At the PBEsol ΔSCF on r2SCAN+rVV10 geometries level, a surface Zr atom (bonded to 6 O, and to O of the adsorbate; 1.1 Å below the adsorbate-free surface's top heavy atom; one of 2 alike) beside the adsorbed product of the step MoO2Cl2 → MoO2Cl* + Cl* on bare m-ZrO2(-111) surface (surface coverage 0.75 nm⁻²) (remark: its lab check passed, but had no case like this; its calibration, in a metal, may not carry over; the product may have lower forms; less sure for a transition metal in a compound) shows a core-level Zr 3d5/2 binding energy (from the vacuum level of the adsorbate-free surface, calibrated to one measured line) of 186.33 eV.
According to DD-PBE0 on HSE06 geometries, a Ga atom occupying a Ti lattice site (GaTi) in rutile titanium dioxide (charge +1, spin 1, about Cs symmetry, nucleus: O with 1 Ga at 2.02 Å and 2 Ti at 2.12 to 2.13 Å, with the most spin, mean of 2 alike) has an isotropic ¹⁷O hyperfine coupling a of -19.9 MHz, an axial ¹⁷O hyperfine coupling b (A∥ = a + 2b) of -60.8 MHz, a quadrupole coupling eQVzz/h of ¹⁷O of -12.5 MHz and a net spin on the atom (in its Voronoi cell) of 0.812 electrons.
At the PBEsol level, In on Ge's site in diamond-cubic Ge in Fd-3m (charge -1) (remark: the host's gap nearly or wholly closes in this functional) shows an on-site force constant of In (in any direction) of 9.8 eV/Å².
At the r2SCAN+rVV10 level, methoxo(methyl)bis(methylcyclopentadienyl)hafnium adsorbed on a full inhibitor layer of bis(dimethylamino)dimethylsilane (bound by SiMe2(NMe2)2 + H* → SiC4H12N* + C2H7N; 2.1 per nm²), less one molecule per cell, on a-SiO2 with a surface OH coverage of 4.1 per nm² (cell footprint 1.45 nm²) (remark: one patch of a glass that a learned potential made; the reference layer relaxed to a lower form; the slab has a lower form) shows a shortest distance from the molecule's H to the surface's O of 2.42 Å, a height of the precursor's Hf above the undisturbed layer's top heavy atom of 0.6 Å and a net Bader charge of the adsorbed molecule of 0.01 e.
At the RPBE//r2SCAN+rVV10 level, the reaction MoO2Cl2 → MoOCl2* + O* on clean NiAl(110) (cell footprint 0.92 nm²) (remark: r2SCAN+rVV10 missed its lab check on barriers; other bonds change too) shows a transition-state energy (relative to the separated reactants) of -0.12 eV.
According to a collision-limit estimate on PBE0-D3(BJ), the gas-phase reaction AlCl3(SMe2) → AlCl3 + Me2S (remark: not checked against measurements) has a log10 of an upper bound on the high-pressure rate constant in s⁻¹ (200 °C) of 3.7, a log10 of an upper bound on the high-pressure rate constant in s⁻¹ (300 °C) of 6.2 and a log10 of an upper bound on the high-pressure rate constant in s⁻¹ (400 °C) of 8.0.
According to RPBE//rev-vdW-DF2, the BOC(CF3)(CHC(CF3)(O)) adsorbate on Cu(111) (remark: the same calculation in rev-vdW-DF2 missed its lab check) has a formation energy (against BH3(g), H2O(g), CH4(g), HF(g) and H2(g)) of 11.31 eV.
According to r2SCAN on HSE06 geometries, an As atom occupying a N lattice site (AsN) in beta-silicon nitride in #176 (charge -3, spin 1/2, on the N site with 3 Si at a mean 1.74 Å, about C1 symmetry, nucleus: N with 3 Si at 1.70 to 1.82 Å, 4.11 Å from the atom with the most spin) (remark: this charge is never the stable one) has a quadrupole coupling eQVzz/h of ¹⁴N of -2.22 MHz and a net spin on the atom (in its Voronoi cell) of 0.052 electrons.